{"compound": "α-quartz SiO₂", "system": "interstitial N (Nᵢ)", "method": "r2SCAN with HSE06 band edges", "remark": "further charges may be stable", "transition level above valence band (-1/-3) [eV]": 6.24, "transition level below conduction band (-1/-3) [eV]": 1.54}
{"compound": "orthorhombic La₃SbS₆", "space_group": "Cmc2₁, orthorhombic", "system": "Sb-on-S antisite (Sb_S), Wyckoff site 8b, x = 0.16, y = 0.24, z = 0.78", "method": "HSE06", "remark": "further charges may be stable", "transition level above valence band (+3/+1) [eV]": 0.46, "transition level below conduction band (+3/+1) [eV]": 1.53, "transition level above valence band (+1/-1) [eV]": 1.16, "transition level below conduction band (+1/-1) [eV]": 0.82}
{"compound": "monoclinic Ag₂HgGeS₄", "space_group": "Pc, monoclinic", "system": "Hg-on-Ge antisite (Hg_Ge)", "method": "r2SCAN with HSE06 band edges", "transition level above valence band (0/-2) [eV]": 0.92, "transition level below conduction band (0/-2) [eV]": 0.62}
{"compound": "orthorhombic PbSe", "space_group": "Cmcm, orthorhombic", "system": "Se-site vacancy (V_Se)", "method": "r2SCAN+rVV10 with HSE06 band edges", "remark": "further charges may be stable", "transition level above valence band (+2/0) [eV]": 0.85, "transition level below conduction band (+2/0) [eV]": 0.48}
{"compound": "monoclinic HfZrO₄", "space_group": "Pc, monoclinic", "system": "La-Mg pair (La_Hf–Mg_Hf), atomically ordered alloy", "method": "r²SCAN", "remark": "the host may rearrange around La_Hf–Mg_Hf(+1)", "transition level above valence band (+1/0) [eV]": -0.01}
{"compound": "monoclinic CuZnGaSe₃", "space_group": "Cm, monoclinic", "system": "Li on the Zn site (Li_Zn)", "method": "r2SCAN with HSE06 band edges", "transition level above valence band (0/-1) [eV]": 0.04, "transition level below conduction band (0/-1) [eV]": 1.15}
{"compound": "wurtzite GaAs", "system": "As self-interstitial (Asᵢ)", "method": "HSE06", "transition level above valence band (+1/0) [eV]": 0.50, "transition level below conduction band (+1/0) [eV]": 0.85, "transition level above valence band (0/-1) [eV]": 0.99, "transition level below conduction band (0/-1) [eV]": 0.35}
{"compound": "hexagonal perovskite Ba₅Ta₄O₁₅", "system": "Cl on the O site (Cl_O), Wyckoff position 6i (0.16, 0.84, 0.39)", "method": "DD-RSH-CAM", "remark": "further charges may be stable", "transition level above valence band (+1/0) [eV]": 5.09, "transition level below conduction band (+1/0) [eV]": 0.54}